1. Pd4CuAl3 (space group P4/mmm): PBEsol density of states within about 0.4 eV of the Fermi level 0.327 states/eV per atom
2. AuAg$_{3}$Ta$_{8}$ (space group P1): r2SCAN density of states within about 0.4 eV of the Fermi level 0.771 states/eV per atom, energy of mixing from Ta2Au and Ta2Ag in the C2/m structure -1.778 meV/atom
3. Au14CuGe (space group Amm2): LDA density of states within about 0.4 eV of the Fermi level 0.326 states/eV per atom
4. RhIr$_{2}$Mo (space group Cmcm), Ni$_{\mathrm{Rh}}$ center, 1 in 8: PBEsol density of states within about 0.4 eV of the Fermi level 0.720 states/eV per atom
5. Al$_{3}$Cu$_{2}$Ag$_{3}$ (space group P3m1), V$_{\mathrm{Cu}}$ (q = 0) center (next to 3 Al and 9 Cu), 32-atom cell: HSE06 density of states within about 0.4 eV of the Fermi level 0.250 states/eV per atom
6. Ta5WCN5 (space group Pm), S substituting for N (site 1 of 5), 1 in 10: MGGAC density of states within about 0.4 eV of the Fermi level 0.223 states/eV per atom
7. Cu$_{2}$IrMg$_{3}$ (space group P$\bar{3}$m1), Ni$_{\mathrm{Cu}}$ center (site 3 of 3), 1 in 12: MS0 density of states within about 0.4 eV of the Fermi level 0.348 states/eV per atom
8. 1T-VSe2 (space group P-3m1), Cd substituting for V, 1 in 9: LDA density of states within about 0.4 eV of the Fermi level 0.731 states/eV per atom, largest spin moment on one atom 0.000 μB
9. Hf$_{3}$S$_{4}$Te$_{2}$ (space group P3m1), V$_{\mathrm{Hf}}$ (q = 0) center (site 3 of 3), 36-atom cell: LDA (remark: doubtful: the cell, or its vacuum, may be too small for this result) density of states within about 0.4 eV of the Fermi level 0.249 states/eV per atom
10. Zr2Cu2P3 (space group P-1), neutral P interstitial, 28-atom cell: HSE06 density of states within about 0.4 eV of the Fermi level 0.259 states/eV per atom
11. CrFeRh4Ga2 (space group P4/mmm): PBEsol density of states within about 0.4 eV of the Fermi level 0.903 states/eV per atom, spin polarisation near the Fermi level -2.65 %, largest spin moment on one atom 3.229 μB
12. Pd$_{2}$Mg$_{4}$Ca (space group P4$_{2}$/mnm), Al$_{\mathrm{Mg}}$ center, 1 in 16: SG4 density of states within about 0.4 eV of the Fermi level 0.425 states/eV per atom